ωB97M-V//ωB97X-D3(BJ) gives the gas-phase abstraction Cu(Me-amd) + H → Cu(CH3NC(CH2)NCH3) + H2 (Me-amd: N,N'-dimethylacetamidinate) a Eckart tunneling factor at the highest transition state (100 °C) of 4.6, a Eckart tunneling factor at the highest transition state (200 °C) of 2.5, a Eckart tunneling factor at the highest transition state (300 °C) of 1.9 and a Eckart tunneling factor at the highest transition state (400 °C) of 1.6.

HSE06 predicts that a cadmium–cadmium defect pair (Cd(In)–Cd(In)) in cubic InP (No. 216) (charge -1, spin 1/2, about C2v symmetry, nucleus: In with 4 P at 2.54 to 2.57 Å, 4.88 Å from the atom with the most spin, mean of 4 alike) (remark: probably depends on the cell's size; the isotropic part lacks core polarization) has a principal ¹¹⁵In hyperfine value (smallest in size) of -31.5 MHz, a principal ¹¹⁵In hyperfine value (middle in size) of -32.1 MHz and a principal ¹¹⁵In hyperfine value (largest in size) of -33.8 MHz.

DD-r2SCAN gives a carbon–vacancy defect pair (C(O)–V(O)) in β-Ga₂O₃ (3-fold Ga-coordinated O site (mean distance 1.91 Å) and 4-fold Ga-coordinated O site (mean distance 2.01 Å), total magnetic moment 1 μB for q = +1 and 0 μB for q = 0, metastable configuration for q = 0) (remark: one charge is never the lowest (negative U); such values missed their lab check) a vertical photoionization energy (electron release from charge 0) of 2.31 eV.

r²SCAN predicts that a silicon–silicon defect pair (Si(As)–Si(Ga)) in zinc-blende GaAs (charge 0, atom: Si with 1 Si at 2.34 Å and 3 Ga at 2.40 Å, part of the defect) has a Bader charge of Si (ground state) of 0.08 e.

HSE06 predicts that a beryllium–iron defect pair (Be(Ga)–Fe(Ga)) in alpha-GaN (lowest-energy configuration for each charge state) (remark: not checked against measurements) has a change in formation energy at a hydrostatic volume change of -1.5% (charge 0) of -83 meV, a change in formation energy at a hydrostatic volume change of +1.5% (charge 0) of 68 meV, a change in formation energy at -2% biaxial strain in the (001) plane (charge 0) of -154 meV, a change in formation energy at +2% biaxial strain in the (001) plane (charge 0) of 40 meV, a change in formation energy at -1% strain under uniaxial stress along [100] in the most favourable orientation (charge 0) of -39 meV and a change in formation energy at +1% strain under uniaxial stress along [100] in the most favourable orientation (charge 0) of -1 meV.

harmonic transition-state theory on RPBE//rev-vdW-DF2 predicts that the surface reaction Al(iPr-amd)Cl₂(a) → AlCl₂(a) + iPr-amd(a) on a slab of Al-terminated Ni₂Al₃(101̄1) (iPr-amd: N,N'-diisopropylacetamidinate) has a log10 of the backward rate constant in s⁻¹ (300 °C, per site at unit coverages) of -2.9 and a log10 of the reaction probability per collision from the gas (300 °C) of -16.2.

r2SCAN with HSE06 band edges gives a ruthenium interstitial defect (Ruᵢ) in rhombohedral BaTiO₃ (remark: a lower state may be missing; a charge may not be stable; such peaks were too low in GaN) an emission peak if radiative (hole capture at charge +2) of 1.21 eV.

RPBE ΔSCF on r2SCAN+rVV10 geometries predicts that a C atom (bonded to 3 H and C; one of 12 alike) of intact adsorbed Hf(OtBu)4 on bare Ru(0001) (coverage 0.63 per nm²) (remark: not checked against measurements) has a core-level C 1s binding-energy shift (relative to C bonded to 3 H and C in gaseous Hf(OtBu)4, after adding the adsorbate-free surface's work function) of -0.72 eV.

PBEsol gives BAs (No. 216) (isotropic in-plane tensile strain, (111) orientation, out-of-plane lattice spacing optimized) a mean in-plane true stress (at 0.8% biaxial strain) of 2.87 GPa, a mean in-plane true stress (at 2% biaxial strain) of 6.78 GPa, a mean in-plane true stress (at 4% biaxial strain) of 12.4 GPa, a mean in-plane true stress (at 6% biaxial strain) of 16.9 GPa, a mean in-plane true stress (at 8% biaxial strain) of 20.5 GPa and a mean in-plane true stress (at 10% biaxial strain) of 23.2 GPa.

ωB97M-V/SMD//B3LYP-D4 with no outer waters predicts that [Cu(C₆H₁₂NO₄)(H₂O)₂]⁺(aq) (distorted octahedral, doublet, ligand bound by 2 alcohol OH, 1 amine N and 1 carboxyl O, protonated at coordinated alcohol O ×2; ligand, in any protonation state: bicinate) has a Wiberg bond order from Cu to the ligand's carboxyl O of 0.25, a Wiberg bond order from Cu to the ligand's amine N of 0.24, a Wiberg bond order from Cu to the ligand's alcohol OH of 0.06, a lowest Wiberg bond order from Cu to water of 0.15 and a highest Wiberg bond order from Cu to water of 0.16.

ωB97M-V/SMD//B3LYP-D4 gives the first transition state in the aqueous oxidation of the Si-Ge bond of Si(OH)3-GeH3 (a cluster model of SiGe) by H2O2 with HCl (3 further explicit waters, etchant at 1 mol/L, its parts already together, multistep oxidation; at this point: Si-O forms and 2 H transfers) a Si-Ge Wiberg bond order (bond to the leaving group) of 0.87, an intrinsic atomic orbital charge on the central Si of 1.53 e, an intrinsic atomic orbital charge on the leaving Ge of 0.14 e and a Si-O Wiberg bond order (forming bond) of 0.42.

r²SCAN gives an extra Rh atom in hydrogenated amorphous carbon (a-C:H) with 36% H (charge -1, mean over cells' lowest sites) (remark: the glass is a bond-switching model) a Bader charge of Rh of 0.14 e and a net spin moment of 0.0 μB.

RPBE//r2SCAN+rVV10 gives the ligand transfer F* + SOCl2 → Cl* + SOFCl, which hands Cl to the added Al atom (originally bonded to 5 F) on alpha-AlF₃ (011̄2) slab with one surplus AlF₃ formula unit on the surface (1.92 nm² surface cell) (remark: r2SCAN+rVV10 missed its lab check on barriers; a lower path may exist; the barrier may be largely the molecule's release from another site) an activation barrier (from the adsorbed state) of 2.46 eV, a transition-state energy (relative to the separated reactants) of 2.14 eV and a reverse barrier (from the adsorbed products) of 1.89 eV.

binary-encounter-Bethe (BEB) theory on G0W0 levels//ωB97X-D3(BJ) gives gaseous InCl2(hfac) (name: dichloro(hexafluoroacetylacetonato)indium) (remark: not checked against measurements) an electron energy at the peak of the ionization cross section of 97 eV.

r²SCAN predicts that H_i in a-In-Mg-Zn-O (In:Mg:Zn = 3:1:2) (average over sites) (remark: a learned potential made the glass; not checked against measurements; the RPA puts such levels lower in energy; some of its traps are shallow in r2SCAN, and may ionise in a larger cell) has a transition level below conduction band (+1/-1) of -0.88 eV and a transition level below conduction band (+1/-1, after any downhill hop at each charge) of -0.91 eV.

HSE06 predicts that a carbon–zinc defect pair (C(O)–Zn(Al)) in alpha-Al₂O₃ (No. 167) (charge 0, spin 1/2, about C1 symmetry, nucleus: Al with 5 O at 1.87 to 1.98 Å and 1 C at 1.94 Å, 1.94 Å from the atom with the most spin) (remark: this charge is never the stable one; the isotropic part lacks core polarization) has a principal ²⁷Al hyperfine value (smallest in size) of -36.7 MHz, a principal ²⁷Al hyperfine value (middle in size) of -37.5 MHz and a principal ²⁷Al hyperfine value (largest in size) of -38.5 MHz.

r²SCAN gives a Zn atom (neighbours O at 1.93, 1.96 and 2.11 Å; H at 1.70 Å; nearest metal Zn at 2.62 Å; 1.7 Å from the defect) at interstitial H (charge -1; as H on metal; nearest metals Zn at 1.7 Å, Zn at 1.7 Å, Zn at 2.1 Å, In at 3.4 Å and Zn at 3.5 Å) in amorphous indium zinc oxide with an atomic In:Zn ratio of 1:1 (remark: not checked against measurements; a learned potential made the glass; usually not the lowest form at this charge; includes a lasting rearrangement of the glass; without the cell's charged background, about 0.2 eV higher per unit of positive charge; with the core hole its sign may differ) an initial-state Zn 1s binding-energy shift (relative to its element's mean in the defect-free film) of 0.68 eV and an initial-state Zn 1s binding-energy shift (relative to the same atom without the defect) of 0.39 eV.

HSE06 on r2SCAN+rVV10 geometries predicts that antipolar orthorhombic Pbca ZrO₂ with a terbium cation fraction of 18.8% and a compensating oxygen-vacancy concentration of 4.69% of O sites (σ = 0, single SQS configuration, Zr₂₆Tb₆O₆₁) (remark: not checked against measurements; the polar phase is strongly distorted; a more distorted form of the stress-free polar phase is lower; the antipolar phase is strongly distorted; a more distorted form of the stress-free antipolar phase is lower; 4f levels left out) has a highest filled level relative to the polar Pca21 phase's (aligned at the anions) of -0.01 eV and a lowest empty level relative to the polar Pca21 phase's (aligned at the anions) of -0.06 eV.

PBEsol predicts that cadmium incorporated on the silicon sublattice (Cd(Si)) in 4H-SiC (4H polytype, hexagonal silicon site, q = +1, 3 unpaired spins) (remark: its small supercell probably lowers the symmetry; from a small supercell, whose images affect the defect strongly) has a distance from Cd to C (the 3 nearest C) of 2.15 Å and a distance from Cd to C (the 4th nearest C) of 2.16 Å.

ωB97M-V/SMD//B3LYP-D4 with 12 explicit outer waters predicts that the reaction [Co(HSO₄)(H₂O)₅]²⁺ ⇌ [Co(SO₄)(H₂O)₅]⁺ + H⁺ in aqueous solution (ligand, in any protonation state: sulfate) (remark: this method missed its lab check; the method's mean absolute error on like measurements is 1.6 log units) has a pKa at 25 °C of -7.3 and a standard Gibbs energy of reaction at 25 °C of -41.7 kJ/mol.

harmonic transition-state theory on optB88-vdW//rev-vdW-DF2 predicts that the reaction Co(tmeda)Cl2* → Co(CH3N(CH2)CH2CH2N(CH3)CH3)Cl2* + H* on Si-terminated CoSi2(111) precovered with 2.7 N(CH3)2 per nm² (1.49 nm² cell, tmeda: tetramethylethylenediamine) (remark: the same calculation in rev-vdW-DF2 missed its lab check on clean surfaces' barriers; a bond is so stretched that an adsorbate may be little more than its pieces; includes a transfer of charge that depends on the cell, and is probably overstated; may be too fast, as any rise to the separated fragments isn't counted; further bonds break past the saddle) has a log10 of the forward rate constant in s⁻¹ (200 °C) of -7.7, a log10 of the forward rate constant in s⁻¹ (300 °C) of -4.2 and a log10 of the forward rate constant in s⁻¹ (400 °C) of -1.7.

r2SCAN-D4//ωB97X-D3(BJ) predicts that the gas-phase dissociative electron attachment e⁻ + YCl2(NEt2) → YCl2⁻ + NEt2 (remark: not checked against measurements) has a thermochemical threshold energy at 0 K of 2.43 eV.

r2SCAN+rVV10 predicts that the reaction O-InCl2* + H2O → O-InCl(OH)* + HCl (co-reactant's ligand exchange; following O-H* + InCl3 → O-InCl2* + HCl; the grafted In is bonded to one O and one OH of the surface) on hydroxylated rutile SnO₂(110) with 4.7 terminal and 4.7 bridging OH groups per nm² (1.29 nm² surface cell) (remark: sensitive to the slab's thickness) has a H-Cl distance at the transition state (a bond that the reaction forms) of 1.43 Å, a In-O distance at the transition state (a bond that the reaction forms) of 2.03 Å, a O-H distance at the transition state (a bond that the reaction breaks) of 1.38 Å, a In-Cl distance at the transition state (a bond that the reaction breaks) of 3.46 Å and a lower bound on the transition state's imaginary frequency of 143 cm-1.

r²SCAN predicts that one impact of a neutral 25 eV Kr atom on Si₀.₅Ge₀.₅(100)-(2×1):Cl surface with one Cl bonded to each dimer atom (perpendicular incidence, path 0.53 Å from Cl lying 2.0 Å above the top and 1.22 Å from Ge lying at the top itself, slab temperature 0 K) (remark: not checked against measurements; one trajectory, not a mean) has a lasting energy change (of the relaxed slab and whatever left it, at rest, over the untouched slab and the free projectile) of 5.53 eV.